According to PET-OMAD-S (machine-learned potential), tetragonal Zr3Si2 (P4/mbm, no. 127) has a volume of 18 Å3/atom.
At the HSEsol level, tetragonal SrIrSi(100) (P4/nmm, no. 129) (8.2 Å film) shows a density of states within about 0.2 eV of the Fermi energy of 0.428 states/eV per atom.
According to LDA, tetragonal ZrCuGeAs(100) (P4/nmm, no. 129) (5.5 Å film) has a calculated band gap of 0.0 eV.
At the r2SCAN level, hexagonal Sc2TiB6(10-10) (P6/mmm, no. 191) (18.5 Å film) shows a density of states within about 0.2 eV of the Fermi energy of 0.300 states/eV per atom.